DFT results

| Crystal | Theory | Interfacial energy γ [J/m^2] |
|---|---|---|
| PdGe/β-Ga<sub>2</sub>O<sub>3</sub>(001) metal-semiconductor junction | r2SCAN meta-GGA | 1.47 |
| NiSi/Si(110) metal-semiconductor junction, with Sb segregation | r2SCAN meta-GGA | 1.40 |
| ScGe on GaAs(001) | r2SCAN meta-GGA | -0.63 |
| YC<sub>2</sub>/3C-SiC(001) metal-semiconductor junction | r2SCAN meta-GGA | 1.10 |
| TaSi2 on Si(110), with segregated B | r2SCAN meta-GGA | 1.58 |
| ScAu/F-terminated diamond(111) metal-semiconductor junction | r2SCAN meta-GGA | -4.28 |
| Ta<sub>2</sub>Si/β-Ga<sub>2</sub>O<sub>3</sub>(100) metal-semiconductor junction | r2SCAN meta-GGA | -0.42 |
| Pd/AlGaN<sub>2</sub>(000-1) metal-semiconductor junction | r2SCAN meta-GGA | 0.31 |